Computed values

With one-shot HSE06 on r2SCAN+rVV10 orbitals and geometries, we obtain for an isolated slab with 6 metal-atom layers built from bulk P42/nmc ZrO₂ in the (001) orientation (indexed in a 3.6 × 3.6 × 5.2 Å basis, double-sided H₂O adsorption, 1 per side per 26 Å² cell) (remark: the same calculation in r2SCAN+rVV10 missed its lab check; the film left that phase as it relaxed, and what it became depends on the search) a reaction energy per H₂O taken up by the bare film (negative if exothermic) of -1.659 eV.
With r2SCAN+rVV10, we obtain for a free-standing (100) film of 8 cation layers cut from tetragonal (P42/nmc) HfO2 (indexed on a 3.6 × 3.6 × 5.2 Å cell, with 1 × (O replaced by NH) on each face per 37 Å² cell) (remark: not checked against measurements; the film left that phase as it relaxed, and what it became depends on the search; rough, as the bare film leaves this phase) a ΔE_rxn of the bare slab with NH₃, evolving H₂O, per O exchanged for NH (negative if exothermic) of 1.186 eV.
With LDA on r2SCAN+rVV10 geometries, we obtain for a free-standing (001) film of 6 cation layers cut from polar orthorhombic (Pca21) Hf0.5Zr0.5O2 (polar axis c, Hf and Zr in alternate planes, with 4 H2O taken up on each face and 1 × (H⁺ taken off on the positive face and H⁺ added on the negative face) per 26 Å² cell) (remark: not checked against measurements; rough, as the bare film leaves this phase) an energy change per cell on H₂O uptake, relative to the bare film (negative if favourable) of -12.148 eV.